Simulation summary

Sc3RuC4 in Immm by r2SCAN meta-GGA => elastic modulus c$_{44}$ 138 GPa, elastic modulus c$_{55}$ 118 GPa, elastic modulus c$_{66}$ 136 GPa
Fr$_{2}$KYbI$_{6}$ in Fm$\bar{3}$m, No. 225 by r2SCAN+rVV10 => atomic volume 49 Å^3/atom
K$_{4}$PbU$_{3}$O$_{12}$ in Im$\bar{3}$m, No. 229 by r2SCAN meta-GGA => main component V$_{zz}$ of the EFG tensor at K 0.84 ×10²¹ V/m², η$_{Q}$(K) 0.00, magnitude of e²qQ/h at the K site 1.22 MHz, frequency of the uppermost K NQR line 0.610 MHz, main component V$_{zz}$ of the EFG tensor at Pb 0.00 ×10²¹ V/m², main component V$_{zz}$ of the EFG tensor at U 36.7 ×10²¹ V/m²
ordered KLi$_{2}$Sb$_{0.5}$As$_{0.5}$ in Pmm2, No. 25 by r2SCAN meta-GGA => a-axis hole mass m$_{h}$,a 0.20 m₀, effective mass of holes in the b direction 0.96 m₀, hole eff. mass (c direction) 12 m₀
SrGe$_{2}$O$_{3}$S$_{2}$ in P2$_{1}$/c, No. 14 by r2SCAN meta-GGA => electron band mass 0.40 m₀
Hg3PuS2Cl6 in C2/m by HSE06 hybrid DFT => calculated smallest direct band-gap energy E$_{g}$,dir 2.09 eV
Bi3Te2Se in P-3m1 by r2SCAN+rVV10 => avg. Bader charge (Bi) 0.61 e, avg. Bader charge (Te) -0.55 e, avg. Bader charge (Se) -0.72 e
Ba2CuSbO6 in I4/mmm by r2SCAN meta-GGA => Cu–O nearest-neighbor distance 1.88 Å, Sb–O nearest-neighbor distance 1.92 Å, Ba–O nearest-neighbor distance 2.78 Å
V$_{12}$Ge$_{3}$As in Pmmm, No. 47 by r2SCAN meta-GGA => E$_{f}$ -0.4 eV atom⁻¹
Ti$_{5}$Nb$_{5}$As$_{6}$ in Amm2, No. 38 by r2SCAN meta-GGA => ε$_{2}$ at 0.5 eV excluding the intraband (Drude) term 98, ε$_{2}$ at 0.75 eV excluding the intraband (Drude) term 56, ε$_{2}$ at 1 eV excluding the intraband (Drude) term 44, ε$_{2}$ at 1.25 eV excluding the intraband (Drude) term 38, ε$_{2}$ at 1.5 eV excluding the intraband (Drude) term 36, ε$_{2}$ at 2 eV excluding the intraband (Drude) term 24
Pb$_{2}$Mn$_{2}$O$_{5}$ in Pnma, No. 62 by r2SCAN+U => E above hull 50 meV/atom, ρ$_{calc}$ 8.33 g cm⁻³, SOC-corrected formation energy -1.599 eV atom⁻¹
RbGa$_{3}$Cl$_{8}$ in C2/m, No. 12 by r2SCAN+rVV10 shifted to the HSE06 gap => static refractive index n(0) 1.72, optical permittivity ε$_{opt}$ 2.94, refractive index at 589 nm 1.75, long-wavelength birefringence 0.038, birefringence (λ = 589 nm) 0.041, Abbe number 32